First-principles data

PET-OMAD-S (machine-learned potential) gives a neutral missing Te atom (VTe) (next to 3 Ge and 3 Te) in rhombohedral GeSb2Te4 (R-3m) (28 atoms per supercell, pure elements as reference) a formation enthalpy of 0.8 eV.